Calculated properties

| Formula | System | Method | Shortest interfacial Rh–Si bond, adsorbate Rh to surface Si [Å] | Shortest interfacial C–Si bond, adsorbate C to surface Si [Å] | Shortest interfacial C–Rh bond, adsorbate C to surface Rh [Å] | Shortest interfacial O–Si bond, adsorbate O to surface Si [Å] | Shortest interfacial O–Rh bond, adsorbate O to surface Rh [Å] | Longest Rh–C bond in the adsorbed species [Å] |
|---|---|---|---|---|---|---|---|---|
| Rh(C₂H₄)₂(acac) adsorbed on Rh(211) precovered with 4.5 Si per nm² | 1.78 nm² cell, acac: acetylacetonate | rev-vdW-DF2 | 2.28 | 1.91 | 2.11 | 1.74 | 2.19 | 2.22 |